Calculated properties

Calculations on Bi4CdGeIn2 [I-42m] with TM yield a mean density of states in a window of roughly ±0.2 eV centred on EF of 0.100 states/eV per atom.

With GGA-PBEsol, we obtain for YSn3 [Cmcm] (at 2 GPa) a mean density of states in a window of roughly ±0.2 eV centred on EF of 0.376 states/eV per atom, a shear modulus (VRH average) of 39.15 GPa, a Hill-averaged Young's modulus of 99.75 GPa, a ν_VRH of 0.274, a polycrystalline P-wave velocity of 4.128 km/s and a polycrystalline transverse sound velocity of 2.304 km/s.

With PBEsol+SOC, we obtain for Hf2FeCo6 [C2/m] (+3% biaxial strain in the (010) plane) a mean density of states in a window of roughly ±0.2 eV centred on EF of 1.383 states/eV per atom, a highest spin moment of any atom of 1.992 μ_B and a largest absolute orbital contribution to an atom's magnetic moment of 0.080 μ_B.

Calculations on Nb2Cu [P63/mmc] with HSE yield a mean density of states in a window of roughly ±0.2 eV centred on EF of 0.641 states/eV per atom.

With r2SCAN+rVV10, we obtain for LaP2Zr [R-3m] a mean density of states in a window of roughly ±0.2 eV centred on EF of 0.389 states/eV per atom and a Fermi-surface average of vF of 6.144 10⁵ m/s.

With BEEF-vdW, we obtain for RuTi3 [Fm-3m] (at a pressure of 2.5 GPa) a mean density of states in a window of roughly ±0.2 eV centred on EF of 1.355 states/eV per atom, a Fermi-surface average of vF of 3.010 10⁵ m/s, a spin polarisation near the Fermi level of -14.93 % and a highest spin moment of any atom of 0.987 μ_B.

With LDA, we obtain for AsCu3S3Se [Cm] ((010) in-plane biaxial strain of -1.5%) a mean density of states in a window of roughly ±0.2 eV centred on EF of 0.150 states/eV per atom.

With r²SCAN, we obtain for Cr3Au5 [Cmmm] (+3% biaxial strain in the (001) plane, other dimensions held) (remark: not the ground state) a mean density of states in a window of roughly ±0.2 eV centred on EF of 0.442 states/eV per atom, a spin polarisation near the Fermi level of 28.26 % and a highest spin moment of any atom of 3.983 μ_B.

Calculations on CuO [R3m] ((0001) in-plane biaxial strain of +1.6%) with GGA-PBEsol yield a mean density of states in a window of roughly ±0.2 eV centred on EF of 1.236 states/eV per atom, a strain energy of 2.444 meV per atom and an average in-plane stress (tensile positive) of 2.226 GPa.

Calculations on GeMnSm [P4/nmm] with r²SCAN yield a mean density of states in a window of roughly ±0.2 eV centred on EF of 1.681 states/eV per atom, a spin polarisation near the Fermi level of 63.87 % and a highest spin moment of any atom of 5.459 μ_B.

Calculations on CuGa3Zr2 [R-3m] with GGA-PBEsol yield a mean density of states in a window of roughly ±0.2 eV centred on EF of 0.549 states/eV per atom.

Calculations on GdO4W [Cmmm] with r²SCAN yield a mean density of states in a window of roughly ±0.2 eV centred on EF of 0.405 states/eV per atom, a spin polarisation near the Fermi level of -1.48 % and a highest spin moment of any atom of 6.741 μ_B.

With HSE, we obtain for IrNi2PtTi2Zn2 [P-4m2] a mean density of states in a window of roughly ±0.2 eV centred on EF of 0.419 states/eV per atom.

With HSE, we obtain for B3N [Cmmm] a mean density of states in a window of roughly ±0.2 eV centred on EF of 0.095 states/eV per atom.

Calculations on CoMn3V2 [R-3m] with GGA-PBEsol yield a mean density of states in a window of roughly ±0.2 eV centred on EF of 1.186 states/eV per atom.

With r2SCAN+SOC, we obtain for BaIn2Sr [R3m] a mean density of states in a window of roughly ±0.2 eV centred on EF of 0.320 states/eV per atom and a Fermi-surface average of vF of 2.144 10⁵ m/s.